DFT results

[transition-state theory on rev-vdW-DF2//r2SCAN+rVV10] non-crystalline Al₂O₃ with 7.2 surface OH groups per square nanometer, reaction O-H* + Ru(EtCp)2 → O-Ru(EtCp)* + EtCpH (Ru(EtCp)2 = bis(ethylcyclopentadienyl)ruthenium) at a full inhibitor layer of acetylacetone (enol) (bound by Hacac + OH* → C5H7O2* + H2O; 3.6 per nm²), at a gas pressure of 10 Pa, in a 1.11 nm² simulation cell (remark: not checked against measurements; crowded by its periodic images; from a constrained structure, not a true saddle; one patch of a glass that a learned potential made; the slab has a lower form; with estimated vibrations): log10 of the rate constant of the reaction from the adsorbed state in s⁻¹ (250 °C) = -32.9
[HSE06 ΔSCF on r2SCAN+rVV10 geometries] amorphous SiO₂ with a surface Si-CH₃ density of 4.1 nm⁻², S atom (in a molecule with no bond to the surface; bonded to 3 O and C) of intact adsorbed MeSO3H, adsorbed at an areal density of 0.69/nm² (remark: its lab check passed, but had no case like this; one small patch, and a learned potential made the glass): core-level S 2p3/2 binding energy (from the vacuum level of the adsorbate-free surface, calibrated to one measured line) = 173.45 eV
[transition-state theory on r2SCAN+rVV10] Re(0001) with 1.0 F per nm² on its terrace, etch step *ReF2 + *F → ReF3(g) (the Re is an adatom, and takes F from the terrace), 1.05 nm² cell (remark: not checked against measurements; the products lie above the transition state): log10 of the rate constant of crossing the barrier in s⁻¹ (25 °C) = 1.8, log10 of the rate constant of crossing the barrier in s⁻¹ (250 °C) = 6.7, log10 of the rate constant of crossing the barrier in s⁻¹ (600 °C) = 9.2
[DFT (r2SCAN)] amorphous InGaZnO4, O atom (neighbours In at 2.05 Å (which has 5 O), In at 2.09 Å (6 O), In at 2.16 Å (6 O); 2.6 Å from the defect) at interstitial H (charge -1; as H on metal; nearest metals In at 1.7 Å, Ga at 2.4 Å, In at 2.6 Å, In at 3.1 Å and In at 3.2 Å) (remark: not checked against measurements; a learned potential made the glass; usually not the lowest form at this charge; without the cell's charged background, about 0.2 eV higher per unit of positive charge; with the core hole its sign may differ): initial-state O 1s binding-energy shift (relative to its element's mean in the defect-free film) = -0.52 eV, initial-state O 1s binding-energy shift (relative to the same atom without the defect) = -0.94 eV
[harmonic transition-state theory on r2SCAN+rVV10//rev-vdW-DF2] the reaction SiHOCH3* → SiOCH3* + H* on Si-terminated NbSi2(10-12) (remark: the same calculation in rev-vdW-DF2 missed its lab check on barriers; the surface itself rearranges): log10 of the forward rate constant in s⁻¹ (200 °C) = 13.0, log10 of the forward rate constant in s⁻¹ (300 °C) = 13.1, log10 of the forward rate constant in s⁻¹ (400 °C) = 13.1
[DFT (r2SCAN)] CuAu-type InGaAs₂, Ti interstitial defect, atomically ordered alloy, minimum-energy site along the migration pathway (remark: a rival form or path lies close; not checked against measurements): lowest principal value of the elastic dipole (positive if it expands the crystal) (charge +2, Fermi level at the valence band top) = 2.6 eV, middle principal value of the elastic dipole (positive if it expands the crystal) (charge +2, Fermi level at the valence band top) = 7.2 eV, highest principal value of the elastic dipole (positive if it expands the crystal) (charge +2, Fermi level at the valence band top) = 9.0 eV
[DFT (r2SCAN)] Mo segregant at the coincidence interface between Cu(111) and β-Si₃N₄(0001), preferred site, area per solute 0.50 nm², surface cell ratio 9:1, relative rotation 0°, residual Si₃N₄ strain -0.3% / -0.3% (remark: an idealized interface, with no sites tried inside the Si3N4): shortest Mo-N distance from the solute = 2.01 Å, shortest Mo-Cu distance from the solute = 2.49 Å, shortest Mo-Si distance from the solute = 2.57 Å, Bader charge of the Mo solute = 0.76 e, Hirshfeld magnetic moment of the Mo solute = 0.98 μB, Voronoi volume of the Mo solute = 12.9 Å³
[r2SCAN+rVV10] polar orthorhombic (Pca21) ZrO₂ with Ba on 9.38% of the cation sites and compensating vacancies on 4.69% of the O sites, zero pressure, single Zr₂₉Ba₃O₆₁ SQS realization, lowest switching path found with all atoms free to move independently, 32 f.u. (remark: not checked against measurements; the polar phase is strongly distorted; the saddle is unconfirmed): switching barrier = 19.1 meV per formula unit